Calculations on F at the O position (F_O) (next to 1 Ru) in hexagonal perovskite Ba3CaRu2O9 (1/18 substitution) with WC (remark: not the ground state; doubtful: it includes the strain energy of another functional's geometry) yield a substitution energy E_sub of -1.4 eV. With HSE06, we obtain for Al at the Si position (Al_Si) in monoclinic LaAuZn2Si (C2) (1/5 substitution) (remark: doubtful: it includes the strain energy of another functional's geometry) a substitution energy E_sub of 0.3 eV. Calculations on F at the O position (F_O) (site 1 of 3) in orthorhombic CdGa2O4 (cadmium gallium oxide) (Ama2) (1/24 substitution) with r2SCAN+D3(BJ) yield a substitution energy E_sub of -0.1 eV. With r²SCAN, we obtain for Nb substituting for Si in high-pressure clinoenstatite (MgSiO3) (C2/c) (1 in 8) a substitution energy E_sub of 2.6 eV. Calculations on Pb substituting for Si in SrAuSi (P-6m2) (1 in 8) with r²SCAN yield a substitution energy E_sub of 0.2 eV. Calculations on P at the Te position (P_Te) (site 1 of 2) in tetragonal In4BiTe3 (I4/mmm) (1/12 substitution) with PBEsol yield a substitution energy E_sub of 0.8 eV. With PET-OMat-S+D3(BJ) (machine-learned potential), we obtain for Cd substituting for Al (site 3 of 3) in Sc2InAl3N6 (Pmm2) (1 in 12) a substitution energy E_sub of 5.4 eV. With r²SCAN, we obtain for Na at the Ca position (Na_Ca) in orthorhombic KCaCl3 (potassium calcium trichloride) (Cmcm) (1/6 substitution) a substitution energy E_sub of 5.2 eV. With PBEsol, we obtain for Ag substituting for Si in FeB-type TiSi (Pnma) (1 in 16) a substitution energy E_sub of 2.6 eV. With optB88-vdW, we obtain for As at the N position (As_N) (site 2 of 2) in anti-bixbyite trizinc dinitride (1/16 substitution) (remark: doubtful: it includes the strain energy of another functional's geometry) a substitution energy E_sub of 1.8 eV. Calculations on Mn at the Si position (Mn_Si) in orthorhombic ZnSiO3 (zinc metasilicate) (Ibam) (1/8 substitution) with AM05 (remark: doubtful: it includes the strain energy of another functional's geometry) yield a substitution energy E_sub of 4.2 eV. Calculations on Br at the Se position (Br_Se) (site 2 of 2) in monoclinic ordered MoS0.25Se0.5Te1.25 (Cm) (1/4 substitution) with LDA (remark: doubtful: it includes the strain energy of another functional's geometry) yield a substitution energy E_sub of 0.7 eV. With PBEsol+D3, we obtain for Zn at the Na position (Zn_Na) (site 2 of 2) in rhombohedral KNa2BiBr6 (R3) (1/6 substitution) (remark: doubtful: it includes the strain energy of another functional's geometry) a substitution energy E_sub of 3.5 eV. Calculations on Rh at the Co position (Rh_Co) (6-fold site) in hexagonal YCo4Al (P-6m2) (1/24 substitution) with PBEsol yield a substitution energy E_sub of -0.2 eV. Calculations on Mn substituting for Sb (6-fold site) in YSb4Te7 (P-3m1) (1 in 12) with rVV10 (remark: doubtful) yield a substitution energy E_sub of 0.0 eV. Calculations on Al at the Zn position (Al_Zn) in rhombohedral La2Rh3Zn (R-3m) (1/4 substitution) with LDA (remark: doubtful: it includes the strain energy of another functional's geometry) yield a substitution energy E_sub of -1.0 eV. Calculations on Cs at the Rb position (Cs_Rb) in vacancy-ordered double perovskite rubidium hexachloroplatinate(IV) (Fm-3m) (1/8 substitution) with SevenNet-l3i5 (machine-learned potential) yield a substitution energy E_sub of -0.1 eV. Calculations on In substituting for Sn in Nb3Mo3SnGe (R3) (1 in 4) with HSE06 yield a substitution energy E_sub of 0.7 eV. With r²SCAN, we obtain for Sb at the S position (Sb_S) (site 1 of 3) in monoclinic ordered ZnS0.5Se0.5 (Pm) (1/6 substitution) a substitution energy E_sub of 3.0 eV. With PBEsol, we obtain for Au substituting for Mg in MgLaCuZn (F-43m) (1 in 8) a substitution energy E_sub of -0.2 eV. Calculations on Au at the Ni position (Au_Ni) (4-fold site) in orthorhombic Ni5B3 (Fmmm) (1/20 substitution) with optB88-vdW (remark: doubtful: it includes the strain energy of another functional's geometry) yield a substitution energy E_sub of 2.7 eV. With mBEEF, we obtain for Mn at the Ge position (Mn_Ge) in stannite-type Cu2ZnGeTe4 (1/4 substitution) (remark: doubtful: it includes the strain energy of another functional's geometry) a substitution energy E_sub of -0.4 eV. With PET-OMAD-S (machine-learned potential), we obtain for Ge substituting for In (site 2 of 2) in La9In3O2 (P-3m1) (1 in 6) a substitution energy E_sub of -0.3 eV. Calculations on La at the Hf position (La_Hf) in cubic Hf4Co7Ge6 (Im-3m) (1/8 substitution) with MS0 (remark: doubtful: it includes the strain energy of another functional's geometry) yield a substitution energy E_sub of 1.5 eV. With MACE-MPA-0 (machine-learned potential), we obtain for Si at the Zn position (Si_Zn) (12-fold site) in cubic Zr3Zn3N (Fd-3m) (1/12 substitution) a substitution energy E_sub of -0.5 eV. Calculations on Na at the Ga position (Na_Ga) (3-fold site) in tetragonal FeGa3 (iron trigallide) (P42/mnm) (1/24 substitution) with PBEsol yield a substitution energy E_sub of 2.2 eV. Calculations on Au at the Pd position (Au_Pd) in cubic CaYRhPd (F-43m) (1/8 substitution) with r²SCAN yield a substitution energy E_sub of -0.2 eV. With r²SCAN, we obtain for Be at the Mg position (Be_Mg) in tetragonal Mg2Cd3HgTe6 (P-4m2) (1/8 substitution) a substitution energy E_sub of 1.5 eV. Calculations on Sb at the Ta position (Sb_Ta) in trigonal TaSi2 (tantalum disilicide) (P3212) (1/9 substitution) with SCAN (remark: doubtful: it includes the strain energy of another functional's geometry) yield a substitution energy E_sub of 5.7 eV. With BEEF-vdW, we obtain for Ag at the Ge position (Ag_Ge) in rhombohedral GeBi2Te4 (R-3m) (1/4 substitution) (remark: doubtful: it includes the strain energy of another functional's geometry) a substitution energy E_sub of 0.4 eV. Calculations on W substituting for Ti (site 3 of 4) in Ti5Nb3CN7 (Cm) (1 in 10) with PET-MAD-S 1.6 (machine-learned potential) yield a substitution energy E_sub of 3.8 eV. Calculations on N at the O position (N_O) (site 1 of 3) in monoclinic HfAsO4F (C2/m) (1/16 substitution) with MACE-MPA-0 (machine-learned potential) yield a substitution energy E_sub of 4.2 eV.